SrBeSbF in P4/nmm was studied in DFT (r2SCAN), where its ρ equals 4.91 g/cm3, its energy above the lowest-energy combination of other phases equals 29 meV per atom and its atomization energy per atom equals 4.13 eV per atom.
Within DFT (r2SCAN), cubic Ba$_2$HgTeO$_6$ in Fm$\bar{3}$m, #225 is found to have a ρ of 7.65 g/cm3 and an atomization energy per atom of 4.30 eV per atom.
monoclinic cesium zinc tin telluride (Cs$_2$ZnSnTe$_4$) in C2/c, #15 was studied in r2SCAN+rVV10, where its ρ equals 4.89 g/cm3, its energy above the lowest-energy combination of other phases equals -8 meV per atom and its atomization energy per atom equals 2.89 eV per atom.
Within DFT (r2SCAN), trigonal Sc$_4$Hf$_2$Tc$_3$Al$_3$ intermetallic in P$\bar{3}$m1, #164 is found to have a ρ of 7.04 g/cm3, an energy above the lowest-energy combination of other phases of 59 meV per atom, an atomization energy per atom of 5.31 eV per atom and a Fermi-level density of states of 0.45 per eV per atom.
trigonal LiPdGa intermetallic in P$\bar{3}$m1, #164 was studied in DFT (r2SCAN), where its ρ equals 7.25 g/cm3, its energy above the lowest-energy combination of other phases equals -13 meV per atom, its atomization energy per atom equals 3.46 eV per atom and its Fermi-level density of states equals 0.29 per eV per atom.
Y7In3N2 in Cmmm was studied in DFT (r2SCAN), where its ρ equals 5.93 g/cm3, its energy above the lowest-energy combination of other phases equals 39 meV per atom, its atomization energy per atom equals 4.85 eV per atom and its Fermi-level density of states equals 0.39 per eV per atom.
Within DFT (r2SCAN), trigonal sodium calcium silicide (Na$_3$CaSi$_8$) in P$\bar{3}$m1, #164 is found to have a ρ of 2.12 g/cm3, an energy above the lowest-energy combination of other phases of 78 meV per atom, an atomization energy per atom of 3.62 eV per atom and a Fermi-level density of states of 0.44 per eV per atom.
Zr3OS5 in Cm was studied in r2SCAN+rVV10, where its ρ equals 3.81 g/cm3, its energy above the lowest-energy combination of other phases equals 91 meV per atom and its atomization energy per atom equals 6.07 eV per atom.